Calculated properties

r2SCAN with HSE06 band edges run on AgZnAsO4 (I-4, #82), point defect Mn_Zn finished: number of unpaired electrons (q = +1) = 4, number of unpaired electrons (q = 0) = 5
r2SCAN+rVV10 run on Ge2SiS4(100) surface (P21/c, #14), Ge-terminated, with S beneath finished: surface energy per unit area = 0.18 J/m^2
r2SCAN with HSE06 band edges run on ZnZrNb2O8 (P2), Al on Zn's site (remark: further charges may be stable) finished: photoluminescence linewidth at 300 K for recombination of a valence-band hole with the defect in charge state 0 = 0.63 eV
r2SCAN with HSE06 band edges run on Mg2NbN3 (C2/c, #15), point defect V_Nb (remark: further charges may be stable) finished: photoluminescence linewidth at 300 K for recombination of a valence-band hole with the defect in charge state -4 = 0.40 eV
r2SCAN with HSE06 band edges run on SrAl2S4 (Fddd, #70), point defect Mn_Al, site 32h at 0.08 0.3 0.25 (remark: further charges may be stable) finished: number of unpaired electrons (q = +1) = 3, number of unpaired electrons (q = 0) = 4, number of unpaired electrons (q = -1) = 5
r2SCAN meta-GGA run on Nb5GaSb2(110) surface (I4/mcm, #140), terminated by 2 Ga, with 2 Nb beneath finished: work function = 4.65 eV
r2SCAN+rVV10 with HSE06 band edges run on BiIn2GaS6 (P21/m, #11), point defect Ga_In, site 2e at 0.24 0.25 0.78, in the growth that favours it most finished: defect formation energy at mid-gap = 0.39 eV
HSE06 hybrid DFT run on cuprite Cu2O, interstitial As diffusion, q = -1 (remark: The lowest form's or the saddle's largest moves, in the smaller cell and then in HSE06, add up to over 0.8 Å, so HSE06's value is less sure) finished: 3D migration barrier = 0.93 eV
r2SCAN meta-GGA run on Nb3Ir (Pm-3n, #223), neutral point defect V_Nb, Nb-rich finished: energy of formation = 3.19 eV
HSE06 hybrid DFT run on SrZr(PO4)2(011) surface (P-1, #2), O-terminated, with 2 O beneath, from the bulk band edges finished: VBM depth below vacuum = 8.76 eV
r2SCAN+rVV10 run on Tl2Hg3S4 (C2/c), (100) surface, ending in TlS over S, from the bulk band edges finished: VBM depth below vacuum = 5.56 eV
RPA+ on HSE06's orbitals run on hexagonal BN, interstitial C diffusion, q = 0, unpaired electrons: 2 (remark: this method missed its lab check) finished: barrier height for (0 0 1) in-plane migration = 0.55 eV